First-principles data

* monoclinic Cu2HgGeSe2S2 in C2, phosphorus interstitial (P_i): r²SCAN, against HSE06's band edges depth of the donor charge transition level from the CBM 0.24 eV, energy separation between the deepest defect level and the nearest band edge 0.24 eV
* L21 Ni2ZrGa: GGA-PBEsol total magnetic moment per atom 0.00 μ_B/atom
* tetragonal Ag2CuTaTe4 in P-42m: r²SCAN+rVV10 formation energy -0.25 eV/atom
* MgCdTe2 in P-4m2: r²SCANh average volume per atom 34.5 Å³ per atom
* (105)-oriented tetragonal CaNi2Si2 surface in I4/mmm, non-spin-polarized: r²SCAN specific surface energy 1.42 J/m²
* trigonal CdSb2O6 in P-31m: HSE06 with spin-orbit coupling where it matters, at 300 K electron density-of-states effective mass (HSE06) 0.28 m0
* trigonal InGeSe3 in P-31m: r²SCAN+rVV10 calculated electronic band gap 1.01 eV
* Cu18Sc17SbO36 in P-3m1: r²SCANh calculated electronic band gap 3.09 eV
* monoclinic K2CN2 in C2/m: r²SCAN average volume per atom 17.9 Å³ per atom
* orthorhombic perovskite YbCrO3: r²SCAN+U density 8.47 g/cm³, energy above the lowest-energy combination of other phases -32 meV per atom
* monoclinic ErV3O9 in C2/c: r²SCAN+U (remark: 4f moments left out) total magnetic moment per atom 0.00 μ_B/atom
* (0001)-oriented trigonal CaNiTeO6 surface in P312, against: GaAs: r²SCAN+U semilocal ionisation potential IP = E_vac − EV 5.05 eV, electron affinity χ from a semilocal functional 3.13 eV
* kesterite Cu2BeSnSe4: the study of doping limits (r²SCAN+rVV10, against HSE06's band edges) n-type doping limit below the CBM 0.446 eV, Fermi-level limit for hole doping, measured upward from the top of the valence band 0.00 eV
* triclinic Mo2AlGe3 in P1: r²SCAN E_form of the lowest-energy stoichiometric antisite pair -0.13 eV
* orthorhombic ZrCoP in Pnma: GGA-PBEsol G 128 GPa, modulus of elasticity 321 GPa
* (001)-oriented orthorhombic Ba3Al2Si2 surface in Immm: r²SCAN (remark: on (001), next to Ba and Si, at a higher saddle than the lowest, with the bond at 1.53 Å) r²SCAN transition state energy for dissociative chemisorption of N2 0.598 eV
* phenakite-type Be2GeO4: r²SCAN formation energy -2.49 eV/atom
* tetragonal MnZnGe in P4/nmm: r²SCAN density 6.87 g/cm³, energy above the lowest-energy combination of other phases 39 meV per atom, atomisation energy per atom 2.93 eV/atom, DOS at EF 0.48 per eV per atom
* Pd3CuZn4 in P4/mmm: r²SCAN incompressibility 152 GPa
* Mo9NiSi6 in I-42m, (001) surface, no spin: r²SCAN specific surface energy 2.37 J/m²
* alpha-NaFeO2-type SrHfN2 in R-3m: r²SCAN average volume per atom 14.3 Å³ per atom
* NaGe3SbTe5 in R3m: HSE calculated minimum direct band gap 1.22 eV, calculated band gap in the presence of spin-orbit coupling 0.78 eV
* monoclinic BiGa7Al24N32 in Cm: r²SCANh average volume per atom 10.8 Å³ per atom
* (110)-oriented orthorhombic ThOsB4 surface in Cmmm: r²SCAN+rVV10 specific surface energy 2.70 J/m²